{"formula": "orthorhombic RuGa2", "sg": "No. 70", "case": "under an applied pressure of 6 GPa", "xc": "r2SCAN", "largest Ru–ligand distance in the first coordination shell [Å]": 2.707, "volume change [%]": -3.077}
{"formula": "MgRuGa", "sg": "Pmmm", "case": "+1.6% biaxial strain in the (100) plane", "xc": "r2SCAN", "largest Ru–ligand distance in the first coordination shell [Å]": 2.909, "out-of-plane strain ε⊥ for the (100) orientation [%]": -1.395}
{"formula": "RuAsP", "sg": "Pmn21", "xc": "r2SCAN", "largest Ru–ligand distance in the first coordination shell [Å]": 2.499}
{"formula": "orthorhombic VRu2", "sg": "No. 71", "case": "biaxially strained by -1.6% in the (100) plane", "xc": "r2SCAN", "largest Ru–ligand distance in the first coordination shell [Å]": 2.758, "out-of-plane strain ε⊥ for the (100) orientation [%]": 1.742}